Calculated properties

- ScCuTl2Br6 (Fm-3m, cubic): r2SCAN mean atomic volume 29.3 Å³ per atom
- SrPd4B (Pnma): r2SCAN mean atomic volume 16.7 Å³ per atom
- Mg2Pt (P4/nmm): r2SCAN mean atomic volume 18.4 Å³ per atom
- BiBaRb2H (P4/mmm, tetragonal): r2SCAN mean atomic volume 35.2 Å³ per atom
- CdK5P (P-6m2, hexagonal): r2SCAN mean atomic volume 52.8 Å³ per atom
- TaNiTe5 (Cmcm, orthorhombic): r2SCAN+rVV10 mean atomic volume 26.7 Å³ per atom
- La2Ir3Si (R-3m): r2SCAN mean atomic volume 18.7 Å³ per atom
- cubic Laves phase Al2La: PBEsol mean atomic volume 21.8 Å³ per atom
- CdKSb (P4/nmm, tetragonal): r2SCAN mean atomic volume 32.2 Å³ per atom
- LuBa3Sb2O9 (I4/mmm, tetragonal): r2SCAN mean atomic volume 14.8 Å³ per atom
- Hg4CaSr (P6/mmm, hexagonal): r2SCAN mean atomic volume 27.0 Å³ per atom
- Ga2Zn3Ca (P6/mmm, hexagonal): r2SCAN mean atomic volume 18.1 Å³ per atom
- Ga2MgBr8 (P-3, trigonal): r2SCAN+rVV10 mean atomic volume 32.1 Å³ per atom
- HfAgCsS3 (Cmcm, orthorhombic): r2SCAN+rVV10 mean atomic volume 24.7 Å³ per atom
- Cd5PtSc3 (P-6, hexagonal): PBEsol mean atomic volume 20.1 Å³ per atom
- K2ClF6H (P21/c, monoclinic): HSE06 mean atomic volume 16.7 Å³ per atom
- SnLaH (Cmcm, orthorhombic): r2SCAN mean atomic volume 21.3 Å³ per atom
- BiAgF4 (I41/amd, tetragonal): r2SCAN+rVV10 mean atomic volume 14.9 Å³ per atom
- AuLi5N2 (P6/mmm, hexagonal): r2SCAN mean atomic volume 11.3 Å³ per atom
- Li2Ca2C3O9 (P1, triclinic): r2SCAN mean atomic volume 11.3 Å³ per atom
- PtTeSe (P3m1): r2SCAN+D4 mean atomic volume 22.8 Å³ per atom
- ilmenite-type FeMn2SbO6 (R-3, rhombohedral): r2SCAN+U mean atomic volume 11.2 Å³ per atom
- Cs6OS2 (Fm-3m, cubic): r2SCAN+rVV10 mean atomic volume 35.3 Å³ per atom
- LaSrLiSe3 (Imm2, orthorhombic): r2SCAN+rVV10 mean atomic volume 27.9 Å³ per atom